| compound | symmetry | functional | remark | ΔH_f [eV per atom] |
|---|---|---|---|---|
| IrRh3 | P4/mmm | r²SCAN | - | -0.01 |
| MgCdSSe | Pmc2_1, orthorhombic | PET-MAD-S 1.6 (machine-learned potential) | - | -1.19 |
| Li2In2TeSe3 | C2, monoclinic | LAK | doubtful: it includes the strain energy of another functional's geometry | -1.00 |
| Rh3Al2In | P4/mmm, tetragonal | DFT-LDA | doubtful: it includes the strain energy of another functional's geometry | -0.88 |
| Nb3V3Al2 | I4mm | HSE | - | -0.19 |
| Zn4Ag4Ge | I4/mmm, tetragonal | BLYP | doubtful: it includes the strain energy of another functional's geometry | 0.12 |
| BaPtP2 | P2/m, monoclinic | r²SCAN | - | -1.05 |
| HfTiMoZn | F-43m, cubic | HSE | - | -0.09 |
| Zr2TiS6 | C2/m, monoclinic | DFT-LDA | - | -1.79 |
| SnTiO3 | P2_1/m, monoclinic | SCAN | doubtful: it includes the strain energy of another functional's geometry | -2.55 |
| AgHS | Aem2, orthorhombic | rVV10 | - | -0.16 |
| Au6Sb3TeSe2 | Cm, monoclinic | N12 | doubtful: it includes the strain energy of another functional's geometry | 0.05 |
| ordered Mo0.5W0.5Rh3 | P-6m2, hexagonal | rSCAN | doubtful: it includes the strain energy of another functional's geometry | -0.26 |
| Na2ScAsS4 | P2/m, monoclinic | r²SCAN | - | -1.33 |
| Mo2Ru3Ag2Rh | Amm2, orthorhombic | r²SCAN+SOC | - | 0.27 |
| K2NaTa3O9 | P-3m1, trigonal | r²SCAN | - | -2.91 |
| Ba4Mg2Sb3As | Cm, monoclinic | GGA-PBEsol | - | -0.99 |
| MgZnHg2S4 | Cm | r²SCAN | - | -0.76 |
| TaW3Ni2 | Fmm2 | RPA@r²SCAN | - | 0.05 |
| SnHgSe2 | R3m, rhombohedral | RPA@r²SCAN | - | -0.17 |
| SrSnS3 | C2/m, monoclinic | HSE | - | -1.09 |
| RbLi2TeF | P4/mmm, tetragonal | SevenNet-0 (machine-learned potential) | - | -1.44 |
| CoCu | Pm-3m | GGA-PBEsol | - | 0.27 |
| Mn3Ru | Pm-3m, cubic | r²SCAN | doubtful: a missing or small moment may come from starting with too little spin, or none | 0.45 |
| CaZn3Au4 | P4/mmm | GGA-PBEsol | - | -0.33 |
| Zr3Mn3Co3SiGe2 | Imm2, orthorhombic | MACE-MPA-0 (machine-learned potential) | - | -0.30 |
| ordered Na0.25Li1.75O | Imm2, orthorhombic | r²SCAN | - | -1.80 |
| BaGa3Si | I4mm | PET-MAD-S 1.6 (machine-learned potential) | - | -0.43 |
| Cd3HgSeTe3 | R3m, rhombohedral | r²SCAN+D3(BJ) | - | -0.47 |
| LaNi2Ga | R-3m, rhombohedral | GGA-PBEsol | - | -0.51 |
| RbCsAg4P2 | I-4m2 | AM05 | - | -0.15 |
| BaLaCu2Ge2 | P-3m1, trigonal | GGA-PBEsol | - | -0.53 |